MAX-phase Nb2GaC by PET-OMat-S (machine-learned potential) → atomic volume 14.8 Å³/atom
Ag5Al in P4/mmm, at 6 GPa by HISS → average DOS within approximately ±0.2 eV of the Fermi level 0.229 states/eV per atom
hexagonal BaBi in P-62m by PET-OMat-S (machine-learned potential) → bulk modulus B0 22 GPa
triclinic NbAlW10 in P-1 by r²SCAN+SOC → average DOS within approximately ±0.4 eV of the Fermi level 0.474 states/eV per atom